Simulation summary

HSE gives MnNiSb2 (P-3m1) (remark: not the ground state) a transverse wave speed c$_{T}$ in a polycrystalline solid of 2.217 km s⁻¹ and a Debye temperature from elastic constants of 270.0 K.

SevenNet-0+D3(BJ) (machine-learned potential) gives BeZnSiGeAs4 (C2) (C2 order) a transverse wave speed c$_{T}$ in a polycrystalline solid of 1.920 km s⁻¹ and a Debye temperature from elastic constants of 236.2 K.

MACE-MPA-0 (machine-learned potential) gives Ta$_{3}$NbRu$_{2}$ (P$\bar{1}$, No. 2) a transverse wave speed c$_{T}$ in a polycrystalline solid of 2.287 km s⁻¹ and a Debye temperature from elastic constants of 301.0 K.

EAM (force field) gives Pt$_{3}$AgAu (P1, No. 1) a transverse wave speed c$_{T}$ in a polycrystalline solid of 1.552 km s⁻¹ and a Debye temperature from elastic constants of 209.5 K.

r²SCAN gives ZrCoNiCu (Pmmm, No. 47) a transverse wave speed c$_{T}$ in a polycrystalline solid of 3.080 km s⁻¹ and a Debye temperature from elastic constants of 435.0 K.

PET-OMat-S (machine-learned potential) gives Zr$_{2}$TeSe (P$\bar{1}$, No. 2) a transverse wave speed c$_{T}$ in a polycrystalline solid of 2.826 km s⁻¹ and a Debye temperature from elastic constants of 331.6 K.

GGA-PBEsol gives RbNa2Bi (Cmcm) a transverse wave speed c$_{T}$ in a polycrystalline solid of 1.128 km s⁻¹ and a Debye temperature from elastic constants of 109.3 K.

PET-MAD-S 1.6 (machine-learned potential) gives TaTiPtAl3 (P-3m1) (P-3m1 order with 62% unlike pairs) a transverse wave speed c$_{T}$ in a polycrystalline solid of 3.341 km s⁻¹ and a Debye temperature from elastic constants of 443.5 K.

r²SCAN gives TiNiGe (P$\bar{6}$m2, No. 187) (in the TiIrGe lattice) a transverse wave speed c$_{T}$ in a polycrystalline solid of 3.008 km s⁻¹ and a Debye temperature from elastic constants of 404.1 K.

GGA-PBEsol predicts that MgBe$_{3}$S$_{3}$Se (Pmm2, No. 25) has a transverse wave speed c$_{T}$ in a polycrystalline solid of 3.819 km s⁻¹ and a Debye temperature from elastic constants of 495.5 K.

GGA-PBEsol gives Rb$_{4}$BeAsP (P1, No. 1) a transverse wave speed c$_{T}$ in a polycrystalline solid of 1.570 km s⁻¹ and a Debye temperature from elastic constants of 158.0 K.

HSE03 predicts that VRe (Imma, No. 74) has a transverse wave speed c$_{T}$ in a polycrystalline solid of 3.368 km s⁻¹ and a Debye temperature from elastic constants of 466.9 K.

PET-OMat-S (machine-learned potential) predicts that Cd2Hg2SeTe3 (Cm) has a transverse wave speed c$_{T}$ in a polycrystalline solid of 1.435 km s⁻¹ and a Debye temperature from elastic constants of 146.5 K.

r²SCAN predicts that TaCr$_{4}$Al$_{3}$ (P4/mmm, No. 123) has a transverse wave speed c$_{T}$ in a polycrystalline solid of 3.857 km s⁻¹ and a Debye temperature from elastic constants of 522.0 K.

GGA-PBEsol predicts that MnCo$_{2}$Al$_{3}$ (I4/mmm, No. 139) has a transverse wave speed c$_{T}$ in a polycrystalline solid of 4.277 km s⁻¹ and a Debye temperature from elastic constants of 623.8 K.

GGA-PBEsol predicts that Mn$_{2}$NiAl$_{3}$ (P4/mmm, No. 123) has a transverse wave speed c$_{T}$ in a polycrystalline solid of 3.901 km s⁻¹ and a Debye temperature from elastic constants of 558.5 K.